DFT results

- rhombohedral InGaZnO4 (R3m) with Mn substituting for 11.1% of the In (1.4×10²¹ dopants per cm³), Ga and Zn ordered into separate layers, periodic impurities in the neutral charge state, lattice vectors from r2SCAN before doping, SOC off: HSE06 on r2SCAN geometries (remark: not checked against measurements) Mn d-band center (majority spin, in the conduction band) relative to the valence band maximum 3.52 eV, bottom of the majority-spin Mn d level in the conduction band, above the valence band edge 3.48 eV, top of the manganese d level, majority spin, in the conduction band, above the valence band edge 3.56 eV, occupation of the Mn d level in the conduction band in the majority-spin channel 0.0 %, Mn character of the majority spin Mn d-derived conduction-band level 64 %